ZrCu2Sn (P6_3/mmc), (10-10) surface plane, 7.4 Å thin film by r2SCAN -> average DOS within approximately ±0.2 eV of the Fermi level 0.458 states/eV per atom
Ir5Pd (P-3m1), (10-10) surface plane, 4.7 Å thin film by BLYP -> work function Φ 4.85 eV
Ta2InSe2S2 (Imm2), (100) surface, 6.8 Å film by r2SCAN+SOC (remark: doubtful: the gap is so narrow that the bands may be crossed or inverted) -> computed direct band gap 0.044 eV
ordered Sn0.125Si0.875C (C2), Ge_C (site 1 of 4), 1 of 24 replaced by HSE06 (remark: doubtful: the cell isn't fully relaxed) -> computed largest energy gap near the Fermi level 1.605 eV, computed ε(lowest unoccupied) − ε(highest occupied) 1.605 eV